{"formula": "PtAg₃", "sg": "P6̄m2", "case": "Mg_Ag (next to 12 Ag), dopant: Mg, 16.7%", "xc": "r2SCAN+D3(BJ)-ATM+SOC", "DOS near EF (about ±0.4 eV) [states/eV per atom]": 0.349}
{"formula": "Ta₂Nb₂VN₅", "sg": "P6̄m2", "xc": "DFT-HSE06", "DOS near EF (about ±0.4 eV) [states/eV per atom]": 0.044}
{"formula": "VIr₃", "sg": "Pm3̄m", "xc": "r2SCAN+D3(BJ)-ATM+SOC", "DOS near EF (about ±0.4 eV) [states/eV per atom]": 0.614}
{"formula": "Zr2RuPd", "sg": "P4/mmm", "case": "Ag substituting for Ru, 1 in 8", "xc": "DFT-PBEsol", "DOS near EF (about ±0.4 eV) [states/eV per atom]": 0.854}